DFT results

detachment of CH2CHCCH2 from surface-bound Ru(CH2CHCCH2), with both CH2CHCCH2 and Ru staying adsorbed, on Ru(10-15) by r2SCAN+rVV10//rev-vdW-DF2 (remark: this method puts whole depositions too far uphill) => reaction energy (each species adsorbed separately) -0.01 eV